First-principles data

Mg$_{2}$ScSbO$_{6}$ (space group R3)
functional: r2SCAN meta-GGA
elastic tensor component C$_{11}$: 310 GPa
elastic tensor component C$_{12}$: 119 GPa
elastic tensor component C$_{13}$: 103 GPa
elastic tensor component C$_{33}$: 285 GPa
elastic tensor component C$_{44}$: 103 GPa
elastic tensor component C$_{14}$: 3.2 GPa

Zn2Ga2O5 (space group R3m)
functional: r2SCAN meta-GGA
elastic tensor component C$_{11}$: 261 GPa
elastic tensor component C$_{12}$: 181 GPa
elastic tensor component C$_{13}$: 117 GPa
elastic tensor component C$_{33}$: 312 GPa
elastic tensor component C$_{44}$: 51.1 GPa
elastic tensor component C$_{14}$: 6.4 GPa

MnP4 (space group Cc)
functional: r2SCAN meta-GGA
elastic tensor component C$_{11}$: 343 GPa
elastic tensor component C$_{12}$: 84.5 GPa
elastic tensor component C$_{13}$: 39.2 GPa
elastic tensor component C$_{22}$: 315 GPa
elastic tensor component C$_{23}$: 40.7 GPa
elastic tensor component C$_{33}$: 316 GPa

NiS$_{3}$O$_{9}$ (space group Cc)
functional: r²SCAN+U and HSE06
elastic tensor component C$_{11}$: 44.0 GPa
elastic tensor component C$_{12}$: 20.1 GPa
elastic tensor component C$_{13}$: 17.3 GPa
elastic tensor component C$_{22}$: 47.8 GPa
elastic tensor component C$_{23}$: 19.6 GPa
elastic tensor component C$_{33}$: 71.7 GPa

CuMg$_{2}$InS$_{4}$ (space group I$\bar{4}$2m)
functional: r2SCAN meta-GGA
elastic tensor component C$_{11}$: 82.8 GPa
elastic tensor component C$_{12}$: 58.0 GPa
elastic tensor component C$_{13}$: 56.6 GPa
elastic tensor component C$_{33}$: 83.9 GPa
elastic tensor component C$_{44}$: 33.5 GPa
elastic tensor component C$_{66}$: 35.0 GPa

KLaP$_{4}$O$_{12}$ (space group P2$_{1}$)
functional: r2SCAN meta-GGA
elastic tensor component C$_{11}$: 76.4 GPa
elastic tensor component C$_{12}$: 15.1 GPa
elastic tensor component C$_{13}$: 34.2 GPa
elastic tensor component C$_{22}$: 82.7 GPa
elastic tensor component C$_{23}$: 27.3 GPa
elastic tensor component C$_{33}$: 89.0 GPa

Ba(OH)$_{2}$·H$_{2}$O (space group Pmc2$_{1}$)
functional: r²SCAN+rVV10 and r²SCAN
elastic tensor component C$_{44}$: 15.6 GPa
elastic tensor component C$_{55}$: 21.3 GPa
elastic tensor component C$_{66}$: 25.8 GPa

BaAs$_{2}$ (space group Pc)
functional: r²SCAN+rVV10 and r²SCAN
elastic tensor component C$_{11}$: 70.0 GPa
elastic tensor component C$_{12}$: 24.2 GPa
elastic tensor component C$_{13}$: 27.1 GPa
elastic tensor component C$_{22}$: 59.4 GPa
elastic tensor component C$_{23}$: 22.0 GPa
elastic tensor component C$_{33}$: 69.7 GPa

BaAgAuSnSe$_{4}$ (space group C2)
functional: r²SCAN+rVV10 and r²SCAN
elastic tensor component C$_{44}$: 11.9 GPa
elastic tensor component C$_{55}$: 12.8 GPa
elastic tensor component C$_{66}$: 11.2 GPa
elastic tensor component C$_{15}$: -12.9 GPa
elastic tensor component C$_{25}$: 0.5 GPa
elastic tensor component C$_{35}$: -7.6 GPa

Bi$_{2}$ScInO$_{6}$ (space group R3)
functional: r2SCAN meta-GGA
elastic tensor component C$_{11}$: 176 GPa
elastic tensor component C$_{12}$: 98.2 GPa
elastic tensor component C$_{13}$: 37.0 GPa
elastic tensor component C$_{33}$: 119 GPa
elastic tensor component C$_{44}$: 35.4 GPa
elastic tensor component C$_{14}$: 18.1 GPa

Cu$_{2}$Ga$_{2}$SeS$_{3}$ (space group C2)
functional: r2SCAN meta-GGA
elastic tensor component C$_{11}$: 131 GPa
elastic tensor component C$_{12}$: 66.3 GPa
elastic tensor component C$_{13}$: 48.0 GPa
elastic tensor component C$_{22}$: 112 GPa
elastic tensor component C$_{23}$: 65.3 GPa
elastic tensor component C$_{33}$: 132 GPa

Ba$_{2}$LaInS$_{5}$ (space group Cmc2$_{1}$)
functional: r²SCAN+rVV10 and r²SCAN
elastic tensor component C$_{44}$: 22.4 GPa
elastic tensor component C$_{55}$: 35.2 GPa
elastic tensor component C$_{66}$: 28.2 GPa

Ba$_{6}$Mn$_{5}$O$_{15}$ (space group R32)
functional: r²SCAN+U and HSE06
elastic tensor component C$_{11}$: 168 GPa
elastic tensor component C$_{12}$: 75.3 GPa
elastic tensor component C$_{13}$: 50.2 GPa
elastic tensor component C$_{33}$: 258 GPa
elastic tensor component C$_{44}$: 38.9 GPa
elastic tensor component C$_{14}$: -1.1 GPa

kesterite Cu2ZnGeS4 (space group I-4)
functional: r2SCAN meta-GGA
elastic tensor component C$_{16}$: -0.5 GPa

Cu$_{2}$InBS$_{4}$ (space group I$\bar{4}$)
functional: r2SCAN meta-GGA
elastic tensor component C$_{16}$: -2.4 GPa

Ba$_{5}$Ir$_{2}$O$_{10}$ (space group C222$_{1}$)
functional: PBEsol+U
elastic tensor component C$_{11}$: 115 GPa
elastic tensor component C$_{12}$: 58.6 GPa
elastic tensor component C$_{13}$: 72.7 GPa
elastic tensor component C$_{22}$: 98.8 GPa
elastic tensor component C$_{23}$: 58.4 GPa
elastic tensor component C$_{33}$: 210 GPa

ZnTiN$_{2}$ (space group Pna2$_{1}$)
functional: r2SCAN meta-GGA
elastic tensor component C$_{44}$: 64.3 GPa
elastic tensor component C$_{55}$: 59.4 GPa
elastic tensor component C$_{66}$: 64.3 GPa

Sr$_{6}$Mn$_{5}$O$_{15}$ (space group R32)
functional: r²SCAN+U and HSE06
elastic tensor component C$_{11}$: 186 GPa
elastic tensor component C$_{12}$: 68.8 GPa
elastic tensor component C$_{13}$: 53.8 GPa
elastic tensor component C$_{33}$: 286 GPa
elastic tensor component C$_{44}$: 37.6 GPa
elastic tensor component C$_{14}$: -4.5 GPa

Ag$_{2}$GeTe$_{2}$Se (space group Cmc2$_{1}$)
functional: r²SCAN+rVV10 and r²SCAN
elastic tensor component C$_{11}$: 63.9 GPa
elastic tensor component C$_{12}$: 42.1 GPa
elastic tensor component C$_{13}$: 36.8 GPa
elastic tensor component C$_{22}$: 68.0 GPa
elastic tensor component C$_{23}$: 34.8 GPa
elastic tensor component C$_{33}$: 75.7 GPa

NaSb$_{3}$F$_{10}$ (space group P6$_{3}$)
functional: r2SCAN meta-GGA
elastic tensor component C$_{11}$: 55.7 GPa
elastic tensor component C$_{12}$: 26.6 GPa
elastic tensor component C$_{13}$: 9.0 GPa
elastic tensor component C$_{33}$: 24.4 GPa
elastic tensor component C$_{44}$: 8.9 GPa

Ag$_{2}$Al$_{2}$TeS$_{3}$ (space group C2)
functional: r2SCAN meta-GGA
elastic tensor component C$_{44}$: 24.3 GPa
elastic tensor component C$_{55}$: 17.2 GPa
elastic tensor component C$_{66}$: 25.0 GPa
elastic tensor component C$_{15}$: -9.7 GPa
elastic tensor component C$_{25}$: 1.2 GPa
elastic tensor component C$_{35}$: 5.0 GPa

AgAlTeS (space group Cc)
functional: r²SCAN+rVV10 and r²SCAN
elastic tensor component C$_{44}$: 27.5 GPa
elastic tensor component C$_{55}$: 24.6 GPa
elastic tensor component C$_{66}$: 13.4 GPa
elastic tensor component C$_{15}$: -4.6 GPa
elastic tensor component C$_{25}$: 2.6 GPa
elastic tensor component C$_{35}$: -2.5 GPa

Zn7P10 (space group Fdd2)
functional: r2SCAN meta-GGA
elastic tensor component C$_{44}$: 63.3 GPa
elastic tensor component C$_{55}$: 57.8 GPa
elastic tensor component C$_{66}$: 45.1 GPa

Zn$_{3}$Al$_{2}$Te$_{6}$ (space group R3)
functional: r²SCAN+rVV10 and r²SCAN
elastic tensor component C$_{11}$: 66.8 GPa
elastic tensor component C$_{12}$: 26.4 GPa
elastic tensor component C$_{13}$: 18.6 GPa
elastic tensor component C$_{33}$: 91.2 GPa
elastic tensor component C$_{44}$: 18.6 GPa
elastic tensor component C$_{14}$: 0.1 GPa

ZnMo$_{2}$O$_{7}$ (space group P2$_{1}$)
functional: r2SCAN meta-GGA
elastic tensor component C$_{11}$: 40.2 GPa
elastic tensor component C$_{12}$: 4.5 GPa
elastic tensor component C$_{13}$: -0.6 GPa
elastic tensor component C$_{22}$: 20.4 GPa
elastic tensor component C$_{23}$: 7.7 GPa
elastic tensor component C$_{33}$: 71.8 GPa

MnP$_{2}$S$_{6}$ (space group C2)
functional: r²SCAN+rVV10 and HSE06
elastic tensor component C$_{44}$: 6.3 GPa
elastic tensor component C$_{55}$: 8.3 GPa
elastic tensor component C$_{66}$: 34.3 GPa
elastic tensor component C$_{15}$: -0.5 GPa
elastic tensor component C$_{25}$: -0.8 GPa
elastic tensor component C$_{35}$: -0.2 GPa

chalcopyrite CuGaS2 (space group I-42d)
functional: r2SCAN meta-GGA
elastic tensor component C$_{11}$: 118 GPa
elastic tensor component C$_{12}$: 68.9 GPa
elastic tensor component C$_{13}$: 70.5 GPa
elastic tensor component C$_{33}$: 120 GPa
elastic tensor component C$_{44}$: 54.3 GPa
elastic tensor component C$_{66}$: 54.8 GPa

LiNbO3-type ZnSnO3 (space group R3c)
functional: r2SCAN meta-GGA
elastic tensor component C$_{11}$: 335 GPa
elastic tensor component C$_{12}$: 157 GPa
elastic tensor component C$_{13}$: 129 GPa
elastic tensor component C$_{33}$: 272 GPa
elastic tensor component C$_{44}$: 78.7 GPa
elastic tensor component C$_{14}$: 0.9 GPa

Y$_{3}$CuSnS$_{7}$ (space group P6$_{3}$)
functional: r2SCAN meta-GGA
elastic tensor component C$_{11}$: 115 GPa
elastic tensor component C$_{12}$: 41.1 GPa
elastic tensor component C$_{13}$: 47.8 GPa
elastic tensor component C$_{33}$: 79.6 GPa
elastic tensor component C$_{44}$: 31.6 GPa

Nb$_{3}$Sb$_{2}$Te$_{5}$ (space group I$\bar{4}$3m)
functional: r2SCAN meta-GGA
elastic tensor component C$_{11}$: 178 GPa
elastic tensor component C$_{12}$: 58.9 GPa
elastic tensor component C$_{44}$: 78.3 GPa

ZnMnGa$_{4}$Se$_{8}$ (space group P$\bar{4}$)
functional: r²SCAN+rVV10 and HSE06
elastic tensor component C$_{16}$: 1.2 GPa

CuCo$_{4}$InSe$_{8}$ (space group F$\bar{4}$3m)
functional: r2SCAN meta-GGA
elastic tensor component C$_{11}$: 138 GPa
elastic tensor component C$_{12}$: 70.9 GPa
elastic tensor component C$_{44}$: 52.4 GPa